DFT results

transition-state theory on ωB97M-V//r²SCAN+rVV10 (no better than guessing on published processes) predicts that the initial uptake of methoxo(methyl)bis(methylcyclopentadienyl)hafnium with no inhibitor on Si(100)-(2×1) in which every dimer bears one OH and one H, with the OH lined up on the same side of the row, compared with amorphous SiO<sub>2</sub> at 4.1 OH per nm² (precursor pressure at the surface 10 Pa) (remark: r2SCAN+rVV10 missed its lab check on sticking probabilities; first steps on ideal surfaces, not a film's selectivity; one patch of a glass that a learned potential made; the reference surface relaxed to a lower form; the slab has a lower form; this approach missed its lab check on selectivity) has a base-10 logarithm of the ratio of the uptake rate on hydroxylated Si to that on SiO<sub>2</sub> at 150 °C of -1.4, a base-10 logarithm of the ratio of the uptake rate on hydroxylated Si to that on SiO<sub>2</sub> at 250 °C of -1.7 and a base-10 logarithm of the ratio of the uptake rate on hydroxylated Si to that on SiO<sub>2</sub> at 350 °C of -1.4.